DFT results

We ran HSE06+D3(BJ)-ATM on a P dopant on an As site in thortveitite-type As2Mg2O7 (space group C2/m) (on 1 of 6 sublattice sites) and found that its theoretical widest gap near the Fermi level is 5.277 eV and its theoretical gap between filled and empty levels is 5.277 eV.